{"compound": "β-Si3N4(0001) surface terminated with 6.0 NH2 and 6.0 NH per nm²", "system": "band of the skeletal bend at CH bonded to two C and Ru (mixed with the antisymmetric Ru-C stretch of CH bonded to two C and Ru; the lower in wavenumber of 2 such; 2 modes per cell) at the reacting site after the step N-H* + RuCp2 → N-Ru(C5H5)* + CpH, cell area 1.5 nm²", "method": "r2SCAN+rVV10", "remark": "the product may have lower forms", "assigned motion's contribution to the vibrational band [%]": 59}
{"compound": "4H-SiC", "space_group": "P6_3mc", "system": "mercury at the silicon position (Hg_Si), 4H polytype, charge 0, spin 1, on the hexagonal site of Si, about Cs symmetry, nucleus: Si with 4 C at 1.85 to 1.89 Å, 1.85 Å from the atom with the most spin, mean of 4 alike", "method": "hybrid DFT (HSE06)", "remark": "the isotropic part lacks core polarization", "weakest principal silicon-29 hyperfine coupling [MHz]": 9.57, "²⁹Si principal hyperfine coupling constant (intermediate in magnitude) [MHz]": 10.0, "silicon-29 hyperfine interaction along the principal axis of strongest coupling [MHz]": 10.4}
{"compound": "pristine Rh(111)", "system": "Br atom (bonded to Si) of intact adsorbed SiBr4, surface coverage 1.01 nm⁻²", "method": "PBEsol ΔSCF on r2SCAN+rVV10 geometries", "remark": "its lab check passed, but had no case like this; at best metastable, as a reacted form is lower; a charge-transfer final state, so the main line may lie higher", "BE(Br 3d5/2) relative to the Fermi edge with single-line experimental calibration [eV]": 70.12}
{"compound": "bare ZnO(10-10) in the wurtzite structure", "system": "ordered monolayer of the sulfonic acid C18H38O3S (R-SO3H → RSO3* + H*, R = octadecyl, H* on a surface anion), 3.98 × 10¹⁴ molecules/cm², 2 per cell", "method": "rev-vdW-DF2", "remark": "this kind of calculation missed its lab check; such tilts were far too large", "average tail tilt angle from the surface normal [deg]": 44.5}
{"compound": "the reaction SiH3Cl* → SiH2Cl* + H* on Si-terminated tetragonal WSi2(112) precovered with 4.8 CH3 per nm²", "system": "1.24 nm² cell", "method": "harmonic transition-state theory on rev-vdW-DF2", "remark": "this method missed its lab check on clean surfaces' barriers; the surface itself rearranges; the layer rearranges into a higher form than its reference, and a lower one may exist", "log10 kf(200 °C) in s⁻¹": -1.0, "log10 kf(300 °C) in s⁻¹": 1.3, "log10 kf(400 °C) in s⁻¹": 2.9, "log10 of the reverse reaction rate per site in s⁻¹ at unit coverages and 300 °C": 0.2, "log10(reaction probability per collision from the gas) at 300 °C, site blocking by the layer ignored": -12.4}
{"compound": "hydroxylated monoclinic HfO2(-111) with terminal and bridging OH densities of 2.3 and 2.3 nm⁻² respectively", "system": "band of the O-H stretch of hydrogen-bonded OH bonded to two Hf (one mode per cell) at the reacting site before the step O-H* + RuCp2 → O-Ru(C5H5)* + CpH, cell area 1.3 nm²", "method": "DFT (PBEsol)", "remark": "not checked against measurements", "IR intensity per cell with the field normal to the surface [km/mol]": 46}
{"compound": "zinc-blende InP", "space_group": "F-43m", "system": "P on In's site next to Sn on In's site, in its lowest form at each charge", "method": "hybrid DFT (HSE06)", "remark": "the pair may not be bound", "charge-state +2 relaxation volume, Fermi level pinned to the valence band edge [Å3]": -7.6, "charge-state +2 relaxation volume, Fermi level pinned to the conduction band edge [Å3]": 20.8, "min. slope of formation energy vs. (001) biaxial tensile strain across orientational variants of the defect, q = +2, EF = VBM [meV/%]": 16, "largest (most positive) strain derivative of the formation energy among defect orientations, (001) biaxial tension, charge state +2, Fermi level at the valence band maximum [meV/%]": 38, "dE_f/dε for uniaxial stress ∥ [110] (ε > 0 in tension, q = +2, EF = E_VBM, min. over orientations) [meV/%]": -30, "maximum strain derivative of the defect formation energy over orientations, uniaxial tension along [110], charge state +2, Fermi level at the VBM [meV/%]": 47}
{"compound": "pristine Ni(111)", "system": "ordered monolayer of the amine C4H11N (R-NH2 → RNH2*, R = butyl), 5.5 × 10¹⁴ molecules/cm², 2 per cell", "method": "optB88-vdW on rev-vdW-DF2 geometries", "remark": "not checked against measurements", "reaction energy per molecule relative to the uncoated surface and gas-phase molecules (negative = favorable) [eV]": -1.15}
{"compound": "pristine Ir(111)", "system": "Cu atom (in C5H7CuO2; bonded to 2 O, and to 3 Ir of the surface) of the adsorbed product of the step Cu(acac)2 → Cu(acac)* + acac*, surface coverage 0.98 nm⁻²", "method": "r2SCAN on r2SCAN+rVV10 geometries", "remark": "the product may have lower forms", "Cu Bader charge (ground state) [e]": 0.70, "Bader atomic charge q(Cu) in the core-hole final state, hole charge counted [e]": 1.09, "adsorbate's uptake of Bader electrons in response to core ionisation (overstates the charge transfer)": 0.71}
{"compound": "polar Pca2₁ HfO2 containing Gd on 6.25% of cation sites together with compensating O-site vacancies on 1.56% of O sites", "system": "uniform cation-plane-crossing switching path through Pbcm (oxygen crosses), (001) film, ε_biax = -2%, one quasirandom Hf30Gd2O63 cell", "method": "r2SCAN+rVV10", "remark": "4f levels left out", "VTS per cation [Å3]": 32.46, "calculated E_gap (at the transition state) [eV]": 3.48}
{"compound": "the transition state of the gas-phase protolysis BBr2NH2 + NH3 → BBr(NH2)2 + HBr", "system": "singlet path", "method": "ωB97X-D3(BJ)", "r_H–Br (forming bond) [angstrom]": 2.01, "H–Br Mayer bond order (forming bond)": 0.31}
{"compound": "amorphous indium-zinc oxide (1:5 In:Zn)", "system": "Zn atom (bonded to 4 O; 3.59 Å from the defect) at interstitial H (charge -1; as a hydroxyl; nearest metals Zn at 2.5 Å, Zn at 2.5 Å, Zn at 2.5 Å, Zn at 2.6 Å and Zn at 3.1 Å)", "method": "LAK on r2SCAN geometries", "remark": "such values missed their lab check; a learned potential made the glass; it may ionize in a larger cell; metals trap two of the electrons, and in HSE06 such forms are almost never as stable as charge +1", "⁶⁷Zn quadrupolar coupling constant C_Q [MHz]": -17.0}
{"compound": "the gas-phase oxidative addition IrH(PF3)3 + HCl → IrH2Cl(PF3)3", "method": "ωB97M-V//ωB97X-D3(BJ)", "remark": "this method missed its lab check on activation energies", "ΔH‡ (298 K, singlet path, vs. separated reactants) [kJ/mol]": -2.4}
{"compound": "α-cristobalite SiO2(101) with 4.9 single silanols per nm²", "system": "band of the O-H stretch of weakly hydrogen-bonded OH bonded to Hf and Si (one mode per cell) at the reacting site after the step In-O-H* + HfCl4 → In-O-HfCl3* + HCl (earlier: InMe3 binds at O-H and loses Me as CH4, then H2O replaces the grafted group's Me with OH, releasing CH4 (twice)), 1.6 nm² cell", "method": "rev-vdW-DF2", "remark": "not checked against measurements; the product may have lower forms", "IR intensity per cell with the field normal to the surface [km/mol]": 0.4}
{"compound": "HfZrO4", "space_group": "Pc", "system": "tantalum at the hafnium position complexed with strontium at the hafnium position (Ta_Hf–Sr_Hf), polar orthorhombic phase, Hf and Zr in alternate (001) planes, charge 0, spin 1/2, about C1 symmetry, nucleus: Ta with 7 O at 1.85 to 2.28 Å, part of the defect, 3.74 Å from the atom with the most spin", "method": "hybrid DFT (HSE06)", "remark": "this charge is never the stable one", "Voronoi atomic spin population ρ [electrons]": 0.000}
{"compound": "an N vacancy near the interface of Si3N4 on GaN(1-100)", "system": "0.5 Å into the GaN from interface 2, at a site bonded to 3 Ga + 1 Si", "method": "hybrid DFT (HSE06)", "remark": "one site in one model", "net spin magnetic moment in charge state 0 [μB]": 1, "minimum Si-Ga distance across the vacancy (q = 0) [angstrom]": 2.90, "Hirshfeld spin population of the most spin-polarized atom, Ga, charge state 0 [μB]": 0.19}
{"compound": "amorphous In2O3", "system": "O atom (bonded to 4 In; 3.86 Å from the defect) at interstitial H (charge -1; as a hydroxyl; nearest metals In at 2.3 Å, In at 2.6 Å, In at 2.7 Å, In at 2.9 Å and In at 3.0 Å)", "method": "HSE06 on r2SCAN geometries", "remark": "such values missed their lab check; a learned potential made the glass; metals trap two of the electrons, and in HSE06 such forms are almost never as stable as charge +1; includes a lasting rearrangement of the glass", "C_Q (e²qQ/h) of ¹⁷O [MHz]": -1.98}
{"compound": "Mo-site-doped 2H-MoSe2 (P63/mmc) with an atomic ratio Hf/(Mo + Hf) of 4.17% (6.7×10²⁰ cm⁻³)", "system": "layered bulk, neutral dopants in a periodic supercell, undoped r2SCAN+rVV10 lattice parameters, without SOC", "method": "r2SCAN on r2SCAN+rVV10 geometries", "remark": "not checked against measurements", "shift with doping of the lowest-lying state of the split conduction band minimum (CBM) [eV]": -0.011, "spectral weight of the lowest sublevel of the split CBM [%]": 40, "dopant-induced shift of the second-lowest CBM sublevel [eV]": 0.053, "unfolded spectral weight of the second-lowest component of the split conduction band minimum [%]": 30, "change in energy on doping of the third-lowest component of the split conduction band edge [eV]": 0.114, "spectral weight of the third-lowest level into which the conduction band edge splits [%]": 25}
{"compound": "diamond cubic Si", "space_group": "Fd-3m", "system": "manganese interstitial complexed with a gold substitutional (Mn_i–Au_Si), ground-state structure at each charge state q", "method": "DFT (r2SCAN)", "lowest principal value of the defect elastic dipole, q = -1, Fermi energy at the valence-band maximum (expansion positive) [eV]": 5.8, "intermediate principal value of the elastic dipole tensor (positive = expansive) for charge state -1, Fermi level at the VBM [eV]": 5.8, "maximum eigenvalue of the elastic dipole tensor Pij for q = -1 and EF = E_VBM (positive = expansive) [eV]": 7.3}
{"compound": "a-In–Ga–Zn–O with cation ratio In:Ga:Zn = 3:1:1", "system": "O atom (bonded to 1 In, 1 Ga and 1 Zn; 2.73 Å from the defect) at an O vacancy (charge +2; the missing O was bonded to 2 In and 2 Zn; nearest metals Zn at 2.1 Å, In at 2.2 Å, In at 2.4 Å, Zn at 3.1 Å and In at 3.8 Å)", "method": "DFT (r2SCAN)", "remark": "such values missed their lab check; a learned potential made the glass; the sign means little, as η is near 1", "C_Q (e²qQ/h) of ¹⁷O [MHz]": -2.66, "EFG tensor asymmetry": 0.92}
{"compound": "Zn-Ti co-doped h-BN-like AlN (8.33% Zn, 8.33% Ti of cation sites), constrained to be planar", "system": "on a wurtzite-phase (0001) template at +2% epitaxial strain, single quasirandom Al40Zn4Ti4N48 supercell", "method": "HSE06 on r2SCAN+rVV10 geometries", "remark": "this method missed its lab check", "calculated E_gap (counting any defect levels) [eV]": 2.35}
{"compound": "gas-phase DEA channel ScCl3(PH3) + e⁻ → ScCl2(PH3)⁻ (as loosely bound fragments) + Cl", "method": "B2GP-PLYP-D3(BJ)//ωB97X-D3(BJ)", "remark": "not checked against measurements", "thermodynamic threshold energy at 0 K [eV]": 4.67}
{"compound": "Si0.5Ge0.5(100)(2×1) with two H per dimer (one on each atom)", "system": "etch step (*Ge)2(*SiH)Ge• + CH3F(g) → (*Ge)2(*SiH)GeF + CH3(g) (the dangling bond taking F from CH3F), 1.22 nm² surface cell", "method": "r2SCAN+rVV10", "remark": "not checked against measurements; one random arrangement of the alloy", "reactant adsorption energy (negative if bound) [eV]": -0.24, "ΔE (separated reactants → separated products) [eV]": -0.08, "reaction energy from separated reactants to adsorbed products [eV]": -0.21, "desorption energy of the gas-phase product [eV]": 0.13}
{"compound": "a-In–Ga–Zn–O with cation ratio In:Ga:Zn = 1:4:1", "system": "Ga atom (bonded to 5 O; to 4 O without the defect; 2.70 Å from the defect) at interstitial H (charge -1; as a hydroxyl; nearest metals Zn at 2.4 Å, Ga at 2.4 Å, Ga at 2.4 Å, Ga at 2.5 Å and Ga at 2.7 Å)", "method": "DFT (r2SCAN)", "remark": "such values missed their lab check; a learned potential made the glass; metals trap two of the electrons, and in HSE06 such forms are almost never as stable as charge +1; includes a lasting rearrangement of the glass", "C_Q(⁷¹Ga) [MHz]": -9.4, "EFG tensor asymmetry": 0.64}